Computed values

Co<sub>6</sub>Ca<sub>2</sub>P<sub>5</sub> (I4/mmm) | r²SCAN | principal EFG component V<sub>zz</sub> at the Ca site: -0.89 ×10²¹ V/m² | η of the EFG at Ca: 0.00 | size of the Ca NMR quadrupolar coupling C<sub>Q</sub>: 0.882 MHz | highest-frequency Ca NQR line: 0.189 MHz